{"formula": "Ir", "sg": "Fm-3m", "case": "F-O pair (both atoms off-center substitutionals on Ir sites), supercell of 108 sites, F and O 2.22 Å apart on sites 2.72 Å apart, no host atom adjacent to both, 3 Ir around F, 2 Ir around O", "xc": "r²SCAN", "change in relaxation volume upon pair formation [Å^3]": 0.0, "maximum host-atom displacement [Å]": 0.09, "net Bader charge of fluorine [e]": -0.62, "minimum F-Ir distance [Å]": 2.18, "offset Δr(F) from the lattice site [Å]": 0.75, "net Bader charge of oxygen [e]": -0.72}
{"formula": "Rh", "sg": "Fm-3m", "case": "pair of substitutional chlorine (replacing rhodium) and interstitial oxygen atoms, 108-site supercell, pair separation 4.24 Å, 1 common host neighbor, O coordinated by 4 Rh", "xc": "r²SCAN", "change in relaxation volume upon pair formation [Å^3]": -1.2, "maximum host-atom displacement [Å]": 0.48, "net Bader charge of chlorine [e]": -0.42, "minimum Cl-Rh distance [Å]": 2.43, "offset Δr(Cl) from the lattice site [Å]": 0.33, "net Bader charge of oxygen [e]": -0.85}
{"formula": "Mo", "sg": "Im-3m", "case": "substitutional Ti-S pair (both on Mo sites), 108 sites, pair separation 2.47 Å, site-to-site distance 2.73 Å, zero shared host neighbours", "xc": "r²SCAN", "change in relaxation volume upon pair formation [Å^3]": 0.6, "maximum host-atom displacement [Å]": 0.04, "net Bader charge of titanium [e]": 1.20, "minimum Ti-Mo distance [Å]": 2.72, "offset Δr(Ti) from the lattice site [Å]": 0.04, "net Bader charge of sulfur [e]": -1.10}
{"formula": "Ru", "sg": "P63/mmc", "case": "B_i-O_i defect pair, 96-site supercell, B–O distance 2.44 Å, 2 shared host neighbors, B coordinated by 6 Ru and O by 4 Ru", "xc": "r²SCAN", "change in relaxation volume upon pair formation [Å^3]": -0.3, "maximum host-atom displacement [Å]": 0.40, "net Bader charge of boron [e]": -0.02, "minimum B-Ru distance [Å]": 2.00, "net Bader charge of oxygen [e]": -0.95, "minimum O-Ru distance [Å]": 1.86}